Calculations on the Σ = 5 (210) symmetric tilt boundary about [001] in fcc copper decorated with substitutional manganese (0.14 nm² of GB area per Mn atom, stretched perpendicular to the GB plane at 0 K, in-plane lattice parameters fixed, bicrystal of 30 sites, 3.6 Å minimum width, GBs 12 Å apart, strain measured from the undoped bicrystal length, tension taken as positive) with DFT (PBEsol) (remark: not fully relaxed) yield a σ$_{n}$ at ε = 23.25% of 14.0 GPa and a σ$_{n}$ at ε = 24% of 13.9 GPa.